## uncovered (111) face of rhodium, surface Rh atom (bonded to H and 9 Rh, and to As of the adsorbate; 0.1 Å above the adsorbate-free surface's top heavy atom; one of 3 alike) beside reacted AsH3 (split into As (on Rh) and 3 × H (on Rh)), coverage 1.01 per nm²
RPBE ΔSCF on r2SCAN+rVV10 geometries results
remark: its lab check passed, but had no case like this; other products may be lower
core-level Rh 3d5/2 binding energy (from the Fermi level, calibrated to one measured line): 307.05 eV
core-level Rh 3d5/2 binding-energy shift (relative to the substrate's own line): -0.17 eV